First-principles data

compound  symmetry  system  functional  remark  result
Ti2N  P-3m1  -  r²SCAN-L  -  density of states within about 0.4 eV of the Fermi level 0.792 states/eV per atom
ZrMo6P4  P-6m2  -  SevenNet-l3i5 (machine-learned potential)  -  formation energy -0.70 eV per atom
TaWMo2  Immm  (010) surface, 4.5 Å film  LDA  doubtful: it includes the strain energy of another functional's geometry  surface energy 3.19 J/m²
Na2ScO6I  R-3  Te_I defect, 1 out of 4  r2SCAN  -  lattice constant a 5.494 Å; lattice constant c 13.50 Å; mean distance from the doped site to its 6 nearest neighbours 1.905 Å; change in volume per atom 0.987 %
W3Al8  C2/m  (100) surface, 4.5 Å film  HSE03  -  work function 4.07 eV
YScAu2Ge2  P3m1  (11-20)-oriented surface, thickness t = 4.4 Å  r²SCAN+D3(BJ)+SOC  -  work function 4.24 eV
Au7AgGa2Sb2  I4/mmm  neutral C_i defect, 24-atom supercell  HSE12s  -  density of states within about 0.4 eV of the Fermi level 0.315 states/eV per atom
Ti2NbZn3  P4/mmm  (110)-oriented surface, thickness t = 6.0 Å  PET-MAD-S 1.6 (machine-learned potential)  -  surface energy 2.04 J/m²